DFT results

| formula | case | functional | remark | result |
|---|---|---|---|---|
| a-In-Zn-O (cation ratio In:Zn = 1:3) | O atom (bonded to 1 In and 3 Zn; 3.39 Å from the defect) at interstitial H (charge +1; as a hydroxyl; nearest metals Zn at 2.3 Å, Zn at 2.4 Å, In at 2.7 Å, Zn at 2.9 Å and Zn at 3.2 Å) | HSE06 on r2SCAN geometries | such values missed their lab check; a learned potential made the glass; includes a lasting rearrangement of the glass | nuclear quadrupole coupling constant C_Q of ¹⁷O 2.42 MHz |
| a-In-Ga-O (cation ratio In:Ga = 1:1) | O atom (bonded to 2 In and 2 Ga at 1.89 to 2.30 Å), defect-free, quenched sample 6 | DFT-r2SCAN | such values missed their lab check; a learned potential made the glass | nuclear quadrupole coupling constant C_Q of ¹⁷O -3.34 MHz; electric-field-gradient (EFG) asymmetry η 0.69 |
| amorphous indium gallium zinc oxide with an atomic ratio of In:Ga:Zn = 5:1:3 | O atom (bonded to 3 In and 1 Zn; 3.87 Å from the defect) at interstitial H (charge -1; as a hydroxyl; nearest metals In at 2.5 Å, In at 2.6 Å, In at 2.6 Å, Ga at 2.7 Å and Zn at 3.0 Å) | HSE06 on r2SCAN geometries | such values missed their lab check; a learned potential made the glass; it may ionize in a larger cell; metals trap two of the electrons, and in HSE06 such forms are almost never as stable as charge +1; the sign means little, as η is near 1 | nuclear quadrupole coupling constant C_Q of ¹⁷O 2.28 MHz |
| a-In-Zn-O (cation ratio In:Zn = 5:1) | O atom (bonded to 3 In and 1 Zn at 2.05 to 2.30 Å), defect-free, quenched sample 7 | HSE06 on r2SCAN geometries | such values missed their lab check; a learned potential made the glass | nuclear quadrupole coupling constant C_Q of ¹⁷O -3.98 MHz |
| a-In-Ga-O (cation ratio In:Ga = 1:2) | O atom (bonded to 1 In and 2 Ga; 2.52 Å from the defect) at interstitial H (charge -1; as H on metal; nearest metals Ga at 1.7 Å, Ga at 1.9 Å, In at 3.3 Å, Ga at 3.4 Å and Ga at 3.4 Å) | HSE06 on r2SCAN geometries | such values missed their lab check; a learned potential made the glass; usually not the lowest form at this charge | nuclear quadrupole coupling constant C_Q of ¹⁷O 6.02 MHz |
| a-Ga-Zn-O (cation ratio Ga:Zn = 1:2) | O atom (bonded to 2 Ga and 2 Zn; 3.07 Å from the defect) at interstitial H (charge +1; as a hydroxyl; nearest metals Zn at 2.4 Å, Ga at 2.4 Å, Zn at 2.5 Å, Zn at 2.7 Å and Ga at 2.9 Å) | LAK on r2SCAN geometries | such values missed their lab check; a learned potential made the glass | nuclear quadrupole coupling constant C_Q of ¹⁷O 2.66 MHz |
| amorphous indium gallium zinc oxide with an atomic ratio of In:Ga:Zn = 2:1:2 | O atom (bonded to 2 In and 1 Ga; 3.30 Å from the defect) at an O vacancy with one H 2.3 Å away (charge -1; as H on metal; the missing O was bonded to 2 In and 1 Zn; the metals nearest to the vacant site are In at 1.6 Å, In at 1.8 Å, Zn at 2.3 Å, Zn at 2.8 Å and Zn at 3.3 Å) | HSE06 on r2SCAN geometries | such values missed their lab check; a learned potential made the glass; metals trap two of the electrons, and in HSE06 such forms are almost never as stable as charge +1 | nuclear quadrupole coupling constant C_Q of ¹⁷O 5.69 MHz |
| amorphous In-Zn oxide (In:Zn = 1:5) | O atom (bonded to 2 In and 3 Zn; 3.85 Å from the defect) at an O vacancy holding one H (charge +1; as H on metal; the missing O was bonded to 2 In and 2 Zn; nearest metals Zn at 1.9 Å, In at 2.2 Å, In at 2.4 Å, Zn at 2.7 Å and Zn at 3.6 Å) | LAK on r2SCAN geometries | such values missed their lab check; a learned potential made the glass | nuclear quadrupole coupling constant C_Q of ¹⁷O -1.01 MHz |
| a-Ga-Zn-O (cation ratio Ga:Zn = 1:1) | O atom (bonded to 3 Ga at 1.88 to 1.97 Å), defect-free, quenched sample 8 | DFT-r2SCAN | such values missed their lab check; a learned potential made the glass | nuclear quadrupole coupling constant C_Q of ¹⁷O 6.35 MHz; electric-field-gradient (EFG) asymmetry η 0.39 |
| amorphous indium gallium zinc oxide with an atomic ratio of In:Ga:Zn = 1:3:2 | O atom (bonded to 2 Ga and 1 Zn; 3.08 Å from the defect) at an O vacancy holding two H (charge +2; as one H on metal and a hydroxyl; the missing O was bonded to 2 Ga and 2 Zn; nearest metals Zn at 1.5 Å, Ga at 1.9 Å, Zn at 2.2 Å, Ga at 2.3 Å and Ga at 3.3 Å) | HSE06 on r2SCAN geometries | such values missed their lab check; a learned potential made the glass | nuclear quadrupole coupling constant C_Q of ¹⁷O 5.22 MHz |
| amorphous In-Ga oxide (In:Ga = 2:1) | O atom (bonded to 1 In and 2 Ga; to 2 In and 2 Ga without the defect; 2.98 Å from the defect) at interstitial H (charge -1; as a hydroxyl; nearest metals In at 2.8 Å, In at 2.9 Å, Ga at 2.9 Å, In at 3.0 Å and In at 3.1 Å) | LAK on r2SCAN geometries | such values missed their lab check; a learned potential made the glass; metals trap two of the electrons, and in HSE06 such forms are almost never as stable as charge +1; includes a lasting rearrangement of the glass; the sign means little, as η is near 1 | nuclear quadrupole coupling constant C_Q of ¹⁷O -3.94 MHz |
| amorphous indium gallium zinc oxide with an atomic ratio of In:Ga:Zn = 3:1:1 | O atom (bonded to 3 In and 1 Ga; 3.02 Å from the defect) at interstitial H (charge -1; as a hydroxyl; nearest metals Ga at 2.5 Å, In at 2.7 Å, Ga at 2.7 Å, In at 2.9 Å and Ga at 3.1 Å) | HSE06 on r2SCAN geometries | such values missed their lab check; a learned potential made the glass; it may ionize in a larger cell; metals trap two of the electrons, and in HSE06 such forms are almost never as stable as charge +1; includes a lasting rearrangement of the glass | nuclear quadrupole coupling constant C_Q of ¹⁷O 2.80 MHz |